| formula | space group | theory | result |
|---|---|---|---|
| Rb12O5F2 | C2/m | r2SCAN+rVV10 | ΔE_hull 54 meV per atom; cohesive energy 2.81 eV/atom; theoretical density 3.91 g/cm^3 |
| HgSiSe3 | P-1 | r2SCAN+rVV10 | m_e* 1.20 m0 |
| C16H15NO2S | P-1 | r2SCAN+rVV10 | average volume of carbon atoms by Bader partitioning 9.0 Å³; average volume of hydrogen atoms by Bader partitioning 6.8 Å³; average volume of oxygen atoms by Bader partitioning 16.6 Å³; average volume of nitrogen atoms by Bader partitioning 17.2 Å³; average volume of sulfur atoms by Bader partitioning 21.0 Å³ |
| KNaThCl6 | P-31c, #163 | r2SCAN+rVV10 | enthalpy of formation -2.4 eV/atom |
| HfMoSn | I4mm, #107 | r2SCAN meta-GGA | DOS at E_F 0.13 per eV per atom |
| ScZr2Al3 | Imma, #74 | r2SCAN meta-GGA | modulus of rigidity (G) 56.8 GPa; modulus of elasticity 143 GPa; Poisson's ratio 0.26; theoretical density 4.44 g/cm^3; modulus of hydrostatic compression 99.0 GPa; A_U 1.2 |
| Na2SnIr2S6 | C2/m, #12 | r2SCAN meta-GGA | average partial charge on sodium by Bader partitioning 0.87 e; average partial charge on tin by Bader partitioning 1.58 e; average partial charge on iridium by Bader partitioning 0.62 e; average partial charge on sulfur by Bader partitioning -0.76 e |
| Ag6SeF12 | R-3, #148 | r2SCAN meta-GGA | magnetization M 0.1 μ_B/atom |
| KNiIrF6 | Imma, #74 | r2SCAN+U | electron DOS effective mass 10 m0; effective density of states in the conduction band at room temperature 8.4e+20 cm^-3; gap to the next-higher conduction band in the same spin channel 0.56 eV; hole effective mass 6.5 m0; hole density-of-states effective mass 11 m0; effective density of states for holes at room temperature 9.5e+20 cm^-3 |
| Mg2In3CrS8 | R-3m, #166 | r2SCAN meta-GGA | K/G 2.50; longitudinal acoustic velocity 5.47 km s⁻¹; transverse wave speed c_T 2.79 km s⁻¹; average sound speed v_avg 3.13 km s⁻¹; θ_D 334 K; minimum phonon thermal conductivity 0.79 W m-1 K-1 |
| BaCaSe2 | R3m, #160 | HSE06 hybrid DFT | theoretical smallest direct gap 3.29 eV; theoretical E_g (with SOC) 2.77 eV |
| CaCuAu4 | C2/m, #12 | r2SCAN meta-GGA | average volume of calcium atoms by Bader partitioning 12.6 Å³; average volume of copper atoms by Bader partitioning 11.3 Å³; average volume of gold atoms by Bader partitioning 22.2 Å³ |
| LaGdO2 | R-3m, #166 | r2SCAN meta-GGA | La 5d orbital occupancy per atom 2.0; occupied La 5d band center relative to the Fermi level -2.36 eV; La 4f orbital occupancy per atom 0.2; occupied La 4f band center relative to the Fermi level -2.53 eV; Gd 5d orbital occupancy per atom 1.4; occupied Gd 5d band center relative to the Fermi level -5.11 eV |
| In2TeS2 | I4_1md, #109 | r2SCAN+rVV10 | Te 5p-band center vs. VBM (occupied states) -1.20 eV; S 3p orbital occupancy per atom 4.6; S 3p-band center vs. VBM (occupied states) -2.44 eV |
| Pd6Zn2P | P-62m | r2SCAN meta-GGA | hyperbolic window width 0.00 eV; average interband contribution to Im(ε) in the 800–2500 nm range 43 |
| Y4PdZn2Al | R-3m, #166 | r2SCAN meta-GGA | DOS at E_F 0.56 per eV per atom |
| Y2MgRhO6 | P2_1/c, #14 | r2SCAN meta-GGA | electron DOS effective mass 12 m0; effective density of states in the conduction band at room temperature 1e+21 cm^-3; gap to the next-higher conduction band in the same spin channel 0.00 eV; hole effective mass 6.5 m0; hole density-of-states effective mass 8.8 m0; effective density of states for holes at room temperature 6.6e+20 cm^-3 |
| Rb3AcO3 | Imma, #74 | r2SCAN+rVV10 shifted to the HSE06 gap | theoretical absorption onset relative to the band gap 1.10 eV; direct absorption edge (α = 10 μm⁻¹) 4.04 eV; direct optical absorption coefficient α at λ = 589 nm 0.00 per μm; η_max of an ideal 0.5 μm thick solar cell (direct transitions only) 6.5 % |
| C14H16N14Zn | C2/m, #12 | r2SCAN+rVV10 | theoretical density 1.57 g/cm^3 |
| ErScO2Se | P2_1/m, #11 | r2SCAN meta-GGA | Se 4p orbital occupancy per atom 4.9; Se 4p-band center vs. VBM (occupied states) -1.60 eV |
| Sc2AlCrO6 | R3, #146 | r2SCAN+U | magnitude of the Cr quadrupole coupling constant 0.142 MHz; highest NQR transition frequency for Cr 0.071 MHz |
| HfGeTe | P4/nmm | r2SCAN+rVV10 | unscreened plasma energy of the conduction electrons 3.61 eV; minimum unscreened plasma energy over polarizations 1.27 eV; lowest plasmon frequency 18.34 eV; fraction of incident sunlight absorbed by an opaque specimen 56 %; VLT (10 nm film) 39 %; hyperbolic window width 0.38 eV |
| InGaN2 | I-42d, #122 | r2SCAN meta-GGA | K/G 2.10; longitudinal acoustic velocity 6.39 km s⁻¹; transverse wave speed c_T 3.45 km s⁻¹; average sound speed v_avg 3.85 km s⁻¹; θ_D 484 K; minimum phonon thermal conductivity 1.3 W m-1 K-1 |
| MnRhAl2 | P4/mmm, #123 | r2SCAN meta-GGA | real part of the dielectric function at 633 nm -2.5; imaginary part of the dielectric function at 633 nm 20 |
| K2SrI2Cl2 | I4/mmm, #139 | r2SCAN+rVV10 | shortest Sr–Cl bond length 2.76 Å; shortest Sr–I bond length 3.21 Å; shortest K–I bond length 3.46 Å |
| K3Np2VSe6 | C2/m | r2SCAN+rVV10 | volume per atom 28 Å³ per atom |
| C6H8O3 | P2_1/c, #14 | r2SCAN+rVV10 shifted to the HSE06 gap | refractive index (589 nm, 47° from c) 1.60; refractive index n_b at 589 nm 1.61; RI at 589 nm (vibration direction 25° from a) 1.68 |
| C15H8O4 | P-1, #2 | r2SCAN+rVV10 | C 2p orbital occupancy per atom 2.6; C 2p-band center vs. VBM (occupied states) -4.88 eV; H 1s orbital occupancy per atom 0.7; H 1s-band center vs. VBM (occupied states) -5.84 eV; O 2p orbital occupancy per atom 4.6; O 2p-band center vs. VBM (occupied states) -3.71 eV |
| Hf6MoIn5 | Cmmm, #65 | r2SCAN meta-GGA | enthalpy of formation -0.2 eV/atom |
| LaNi4Sn6 | Fmm2, #42 | r2SCAN meta-GGA | plasma frequency ω_p 3.24 eV; RMS Fermi velocity 4.15 ×10⁵ m/s; ρλ 20.7 ×10⁻¹⁶ Ω m²; minimum plasma frequency 2.98 eV; max. plasma freq. 3.55 eV; ρλ along the most favorable axis 17.4 ×10⁻¹⁶ Ω m² |
| ZrPd7Au4 | P-1, #2 | r2SCAN meta-GGA | volume per atom 16 Å³ per atom |
| CuAu4Al2 | R-3m, #166 | r2SCAN meta-GGA | Cu 3d orbital occupancy per atom 9.8; occupied Cu 3d band center relative to the Fermi level -2.92 eV; Au 5d orbital occupancy per atom 9.7; occupied Au 5d band center relative to the Fermi level -5.30 eV; Al 3p orbital occupancy per atom 2.6; occupied Al 3p band center relative to the Fermi level -4.30 eV |